Q: What does DFT (r2SCAN) give for GaPSeS3 (P1)?
A: The total (electronic + ionic) dielectric constant is 8.2.

Q: What does DFT (r2SCAN) give for HgZnS2 (Pna21)?
A: The total (electronic + ionic) dielectric constant is 13.3.

Q: What does r2SCAN and PBEsol+U give for CoGa2Se4 (I-4)?
A: The total (electronic + ionic) dielectric constant is 11.1.

Q: What does DFT (r2SCAN) give for Ca3SiO (Imma)?
A: The total (electronic + ionic) dielectric constant is 32.4.

Task: estimate the DFT (r2SCAN) result for TiGe2O6 (C2/c).
Answer: total (electronic + ionic) dielectric constant 10.6

Q: What does r2SCAN+U and HSE06 give for CaCoAs2O7 (P21/c)?
A: The total (electronic + ionic) dielectric constant is 8.4.

Task: estimate the DFT (r2SCAN) result for Zr2Pd2InBi (I-42d).
Answer: total (electronic + ionic) dielectric constant 25.1

Q: What does r2SCAN+U+rVV10 and HSE06 give for CdI2-type VI2 (P-3m1)?
A: The total (electronic + ionic) dielectric constant is 5.3.

Task: estimate the DFT (r2SCAN) result for CaY2F8 (Fmm2).
Answer: total (electronic + ionic) dielectric constant 8.2

Task: estimate the r2SCAN and r2SCAN+rVV10 result for PdO2 (P-3m1).
Answer: total (electronic + ionic) dielectric constant 13.7

Task: estimate the r2SCAN and r2SCAN+rVV10 result for BaGaSb (P3m1).
Answer: total (electronic + ionic) dielectric constant 26.2

Q: What does r2SCAN+U+rVV10 and PBEsol+U give for CoBr2·2H2O (C2/m)?
A: The total (electronic + ionic) dielectric constant is 8.6.

Q: What does DFT (r2SCAN) give for Pb2Ti4O9F2 (C2/m)?
A: The total (electronic + ionic) dielectric constant is 63.8.

Q: What does DFT (r2SCAN) give for MgP6N12H4 (Cmce)?
A: The total (electronic + ionic) dielectric constant is 8.2.

Q: What does r2SCAN and HSE06 give for Gd2RuO6 (C2/c)?
A: The total (electronic + ionic) dielectric constant is 18.4.

Q: What does DFT (r2SCAN) give for KBe2(BO3)F2 (R32)?
A: The total (electronic + ionic) dielectric constant is 5.2.